Task: estimate the PBEsol+SOC result for RhCo4Ga5 in #123.
Answer: total magnetic moment per atom 0.0 Bohr magnetons per atom

Q: What does PBEsol give for a neutral Cu-on-Sn antisite (CuSn) in Cu7Sn in #225 (32-atom cell, Sn-rich)?
A: The E_f is -0.2 eV.

Q: What does r²SCAN+SOC give for the (110) surface plane of ordered W0.5Mo0.5Pd2 in #123 (7.7 Å film)?
A: The surface energy σ is 2.2 J m-2.

Task: estimate the r2SCAN result for a neutral H interstitial defect (H_i) in HfZn8 in #139 (27-atom cell).
Answer: electronic DOS in a window of about ±0.4 eV centered on the Fermi energy 0.317 states/eV per atom

Task: estimate the PBEsol result for Ta2Ti3Nb4 in Fmmm.
Answer: electronic DOS in a window of about ±0.4 eV centered on the Fermi energy 1.565 states/eV per atom and maximum zone-centre vibrational frequency of the computational cell 203.1 cm-1

Task: estimate the r2SCAN result for a Zn-for-Rh substitution (ZnRh) in Rh2Pt9Au in #123 (1 in 4).
Answer: unit cell dimension a 3.927 Å, lattice parameter c 11.85 Å, mean dopant–neighbour distance over the 12 closest atoms 2.759 Å and relative change in volume per atom -0.163 %

Task: estimate the TM result for PbSnSSe in #11 (remark: doubtful).
Answer: effective mass of electrons 0.15 m₀

Task: estimate the r²SCAN+SOC result for Mg3RhCu2 in #123.
Answer: electronic DOS in a window of about ±0.2 eV centered on the Fermi energy 0.318 states/eV per atom

Q: What does PBEsol give for NbCu2Zn3 in #123?
A: The ΔH_f is -0.1 eV per atom.

Task: estimate the r2SCAN result for a neutral Ga vacancy (VGa) (site 2 of 7) in Ga7P3AsSb3 in #1 (42-atom cell, from the pure elements) (remark: doubtful).
Answer: E_f 2.9 eV

Task: estimate the AM05 result for Ti3B2 in #127.
Answer: electronic DOS in a window of about ±0.4 eV centered on the Fermi energy 0.973 states/eV per atom

Task: estimate the r2SCAN result for the (100) surface plane of YbNi2P2 in #139 (5.8 Å film).
Answer: surface energy σ 1.6 J m-2